DFT results

Within r²SCAN, orthorhombic K2 Ni1 P2 (space group Cmcm) (temperature: 300 K) is found to have a percentage ratio of third-order to harmonic forces under classical thermal sampling of 23, a percent of heat-carrying phonon scattering due to four-phonon processes of 13 and a 100 × κC/(κP + κC) of 9.